DFT results

Zn4Cu2Au4ZrHf (C2/m) was studied in HSEsol, where its theoretical Eg equals 0.00 eV.
ZnPdRhAl (Imm2) was studied in r²SCAN, where its volume per atom equals 13.6 A^3/atom.
Within r²SCAN, HgMgS2 (R3m) (remark: without LO-TO splitting) is found to have a top zone-centre optical mode of 331 1/cm.
Within GGA-PBEsol, Al2GaCuSc3Ge2 (Amm2) is found to have a volume per atom of 16.8 A^3/atom.
NbTaLi2O6 (Amm2) (+1% biaxial (001) strain at constant perpendicular cell length) was studied in HSE06+BSE, where its lowest direct exciton binding energy equals 1.656 eV, its spectral position of the lowest-energy bright exciton equals 3.794 eV and its refractive index n at 589 nm with electron-hole interaction equals 1.952.
Within DFT-LDA, AlGaY2 (P4/mmm) is found to have a volume per atom of 21.5 A^3/atom.
Within LDA+U, IrBaSiO6 (P312) is found to have a net magnetization of 0.12 μB per atom.
Within HSE, NaLi3Cl4 (Imm2) is found to have a volume per atom of 21.7 A^3/atom.
AlScCu2Se4 (I-42m) (biaxially strained by +0.5% in the (001) plane) was studied in r²SCAN, where its lattice parameter a equals 5.789 Å, its unit cell dimension c equals 10.94 Å, its mass per unit volume equals 4.666 g/cm3, its ⟨dNN⟩ equals 2.432 Å, its distance from scandium to the closest atom in its first coordination shell equals 2.591 Å and its d_max from Sc to its first coordination shell equals 2.591 Å.
Within PET-OMat-S (machine-learned potential), ZnMg3S2Te2 (R3m) is found to have a formation energy of -0.99 eV atom⁻¹.
MoW3S4Te4 (P3m1) (biaxially strained by -1% in the (0001) plane) was studied in r²SCAN+D3(BJ), where its relative change in the (0001) interplanar spacing equals 0.442 %.
Ga4InMgSe8 (F-43m) was studied in HSE, where its ν (Hill average) equals 0.386.